DFT results

[r2SCAN+rVV10 with HSE06 band edges] monoclinic AgAuCl4 (silver tetrachloroaurate) in C2/c, No. 15, point defect Mn_Ag: (0/+1) CTL above the VBM = 1.56 eV, donor ionization energy (0/+1) = 0.21 eV
[DFT-HSE06] rhombohedral BiInSe3 in R3m, No. 160, point defect V_Se, Wyckoff position 3a (0, 0, 0.82) (remark: further charges may be stable): (0/+2) CTL above the VBM = 0.96 eV, (0/+2) CTL below the CBM = 0.26 eV
[r2SCAN with HSE06 band edges] triclinic BaY2Si2O7F2 in P-1, No. 2, point defect La_Ba: (0/+1) CTL above the VBM = 5.55 eV, donor ionization energy (0/+1) = 1.38 eV, acceptor ionization energy (-1/0) = 6.22 eV, (-1/0) CTL below the CBM = 0.71 eV, (-2/-1) CTL above the VBM = 6.28 eV, (-2/-1) CTL below the CBM = 0.65 eV
[r2SCAN with HSE06 band edges] β-trisilicon tetranitride, point defect Ta_i: (+3/+4) CTL above the VBM = 0.04 eV